{"compound": "Al2SrC2", "space_group": "P-3m1", "method": "LAK", "formation energy [eV/atom]": -0.2}